DFT results

polar orthorhombic (Pca21) Hf$_{0.5}$Zr$_{0.5}$O$_2$, (111) film at +2% biaxial strain, one quasi-random Hf16Zr16O64 cell, uniform polarization reversal with the polar and spacer layers swapping roles; PBEsol (remark: the same calculation in r2SCAN+rVV10 missed its lab check; another path to the same state is lower; real films switch at far lower fields); homogeneous-switching coercive field from the path's steepest slope, forward: 15.6 MV/cm; intrinsic switching field from the maximum slope of the energy path, backward: 14.5 MV/cm
polar o-HfO$_2$ with 3.12% of the cations replaced by Mn and 1.56% of the O sites left vacant as compensation, stress-free, one quasi-random Hf31MnO63 cell, uniform polarization reversal through the tetragonal structure; LDA (remark: the same calculation in r2SCAN+rVV10 missed its lab check; real films switch at far lower fields); homogeneous-switching coercive field from the path's steepest slope, forward: 15.6 MV/cm; intrinsic switching field from the maximum slope of the energy path, backward: 13.9 MV/cm
Al$_{0.67}$Sc$_{0.33}$N (wurtzite), Ga content 8.33% of cation sites, (0001) film at 0% biaxial strain, one quasi-random Al28Sc16Ga4N48 cell, uniform polarization reversal through the layered hexagonal structure; r2SCAN+rVV10 (remark: this method missed its lab check; real films switch at far lower fields); homogeneous-switching coercive field from the path's steepest slope, forward: 22.8 MV/cm; intrinsic switching field from the maximum slope of the energy path, backward: 22.9 MV/cm
polar orthorhombic (Pca21) HfO2 with Lu on 3.12% of the cation sites and Nb on 3.12% of the cation sites, stress-free, one quasi-random Hf30LuNbO64 cell, uniform polarization reversal through the tetragonal structure; LDA (remark: the same calculation in r2SCAN+rVV10 missed its lab check; real films switch at far lower fields); homogeneous-switching coercive field from the path's steepest slope, forward: 18.3 MV/cm; intrinsic switching field from the maximum slope of the energy path, backward: 18.3 MV/cm